Computed values

full-Heusler Fe$_{2}$TiSi was studied in r2SCAN, where its rms displacement along one axis at 298 K (Fe) equals 0.050 Å, its rms displacement along one axis at 298 K (Ti) equals 0.051 Å and its rms displacement along one axis at 298 K (Si) equals 0.057 Å.

FeIr$_{3}$ (Pm$\bar{3}$m) was studied in r2SCAN, where its rms displacement along one axis at 298 K (Fe) equals 0.064 Å and its rms displacement along one axis at 298 K (Ir) equals 0.056 Å.

C$_{12}$H$_{22}$N$_{2}$O$_{2}$S$_{2}$ (P$\bar{1}$) was studied in r²SCAN+rVV10, where its rms displacement along one axis at 298 K (C) equals 0.160 Å, its rms displacement along one axis at 298 K (H) equals 0.229 Å, its rms displacement along one axis at 298 K (O) equals 0.191 Å, its rms displacement along one axis at 298 K (N) equals 0.156 Å and its rms displacement along one axis at 298 K (S) equals 0.188 Å.

Within r2SCAN, Cs3B6H12Se4Br (P63mc) is found to have a rms displacement along one axis at 298 K (Cs) of 0.179 Å, a rms displacement along one axis at 298 K (B) of 0.160 Å, a rms displacement along one axis at 298 K (H) of 0.225 Å, a rms displacement along one axis at 298 K (Se) of 0.152 Å and a rms displacement along one axis at 298 K (Br) of 0.173 Å.

Within r2SCAN, MgPdTeO$_{6}$ (P$\bar{3}$1c) is found to have a rms displacement along one axis at 298 K (Mg) of 0.079 Å, a rms displacement along one axis at 298 K (Pd) of 0.054 Å, a rms displacement along one axis at 298 K (Te) of 0.055 Å and a rms displacement along one axis at 298 K (O) of 0.073 Å.

Within r²SCAN+rVV10, BaSrMgS$_{3}$ (Pnma) is found to have a rms displacement along one axis at 298 K (Ba) of 0.097 Å, a rms displacement along one axis at 298 K (Sr) of 0.100 Å, a rms displacement along one axis at 298 K (Mg) of 0.096 Å and a rms displacement along one axis at 298 K (S) of 0.100 Å.

BaCuInSe3 (#63) was studied in r²SCAN+rVV10, where its rms displacement along one axis at 298 K (Ba) equals 0.116 Å, its rms displacement along one axis at 298 K (Cu) equals 0.131 Å, its rms displacement along one axis at 298 K (In) equals 0.113 Å and its rms displacement along one axis at 298 K (Se) equals 0.108 Å.

Within r2SCAN, YBiO4 (C2/c) is found to have a rms displacement along one axis at 298 K (Y) of 0.067 Å, a rms displacement along one axis at 298 K (Bi) of 0.064 Å and a rms displacement along one axis at 298 K (O) of 0.084 Å.

CaAlSiO4(OH) (P212121) was studied in r2SCAN, where its rms displacement along one axis at 298 K (Ca) equals 0.071 Å, its rms displacement along one axis at 298 K (Al) equals 0.062 Å, its rms displacement along one axis at 298 K (H) equals 0.122 Å, its rms displacement along one axis at 298 K (Si) equals 0.056 Å and its rms displacement along one axis at 298 K (O) equals 0.069 Å.

Within r2SCAN, MgSO$_{4}$ (Pnma) is found to have a rms displacement along one axis at 298 K (Mg) of 0.098 Å, a rms displacement along one axis at 298 K (S) of 0.070 Å and a rms displacement along one axis at 298 K (O) of 0.093 Å.

Li$_{2}$CoSnS$_{4}$ (Pc) was studied in r2SCAN, where its rms displacement along one axis at 298 K (Li) equals 0.145 Å, its rms displacement along one axis at 298 K (Co) equals 0.108 Å, its rms displacement along one axis at 298 K (Sn) equals 0.103 Å and its rms displacement along one axis at 298 K (S) equals 0.113 Å.

Within r2SCAN, BaBiO$_{2}$Cl (Cmcm) is found to have a rms displacement along one axis at 298 K (Ba) of 0.100 Å, a rms displacement along one axis at 298 K (Bi) of 0.094 Å, a rms displacement along one axis at 298 K (O) of 0.107 Å and a rms displacement along one axis at 298 K (Cl) of 0.144 Å.

Mg3FeAl9Si5 (P-62m) was studied in r2SCAN, where its rms displacement along one axis at 298 K (Mg) equals 0.108 Å, its rms displacement along one axis at 298 K (Fe) equals 0.061 Å, its rms displacement along one axis at 298 K (Al) equals 0.100 Å and its rms displacement along one axis at 298 K (Si) equals 0.085 Å.

Within r²SCAN+rVV10, GeSb$_{2}$Te$_{4}$ (R3m) is found to have a rms displacement along one axis at 298 K (Ge) of 0.125 Å, a rms displacement along one axis at 298 K (Sb) of 0.128 Å and a rms displacement along one axis at 298 K (Te) of 0.112 Å.

Within r²SCAN+rVV10, Na$_{2}$LiY$_{3}$Se$_{6}$ (C2/m) is found to have a rms displacement along one axis at 298 K (Na) of 0.129 Å, a rms displacement along one axis at 298 K (Li) of 0.242 Å, a rms displacement along one axis at 298 K (Y) of 0.093 Å and a rms displacement along one axis at 298 K (Se) of 0.094 Å.

Within r²SCAN+U, RbFe(SO$_{4}$)$_{2}$ (P$\bar{3}$) is found to have a rms displacement along one axis at 298 K (Rb) of 0.145 Å, a rms displacement along one axis at 298 K (Fe) of 0.089 Å, a rms displacement along one axis at 298 K (S) of 0.087 Å and a rms displacement along one axis at 298 K (O) of 0.117 Å.

Within r²SCAN+U+rVV10, CsMn$_{4}$Cl$_{9}$ (I4$_{1}$/a) is found to have a rms displacement along one axis at 298 K (Cs) of 0.170 Å, a rms displacement along one axis at 298 K (Mn) of 0.132 Å and a rms displacement along one axis at 298 K (Cl) of 0.134 Å.

Within r2SCAN, ordered Ba$_{0.5}$Ca$_{0.5}$Ga$_{2}$O$_{4}$ (P$\bar{3}$1m) is found to have a rms displacement along one axis at 298 K (Ba) of 0.103 Å, a rms displacement along one axis at 298 K (Ca) of 0.079 Å, a rms displacement along one axis at 298 K (Ga) of 0.075 Å and a rms displacement along one axis at 298 K (O) of 0.122 Å.

InSbS$_{4}$ (Imma) was studied in r2SCAN, where its rms displacement along one axis at 298 K (In) equals 0.108 Å, its rms displacement along one axis at 298 K (Sb) equals 0.095 Å and its rms displacement along one axis at 298 K (S) equals 0.102 Å.

LaPS (Pnma) was studied in r2SCAN, where its rms displacement along one axis at 298 K (La) equals 0.076 Å, its rms displacement along one axis at 298 K (P) equals 0.092 Å and its rms displacement along one axis at 298 K (S) equals 0.082 Å.

Sr$_{5}$N$_{2}$Se$_{2}$ (C2/m) was studied in r²SCAN+rVV10, where its rms displacement along one axis at 298 K (Sr) equals 0.109 Å, its rms displacement along one axis at 298 K (N) equals 0.106 Å and its rms displacement along one axis at 298 K (Se) equals 0.105 Å.

Rb$_{2}$CuCl$_{3}$ (Pnma) was studied in r²SCAN+rVV10, where its rms displacement along one axis at 298 K (Rb) equals 0.147 Å, its rms displacement along one axis at 298 K (Cu) equals 0.167 Å and its rms displacement along one axis at 298 K (Cl) equals 0.143 Å.

Within r²SCAN+rVV10, Y$_{4}$OsBr$_{4}$ (C2/c) is found to have a rms displacement along one axis at 298 K (Y) of 0.090 Å, a rms displacement along one axis at 298 K (Os) of 0.075 Å and a rms displacement along one axis at 298 K (Br) of 0.117 Å.

DySI (Pmmn) was studied in r²SCAN+rVV10, where its rms displacement along one axis at 298 K (Dy) equals 0.107 Å, its rms displacement along one axis at 298 K (S) equals 0.109 Å and its rms displacement along one axis at 298 K (I) equals 0.165 Å.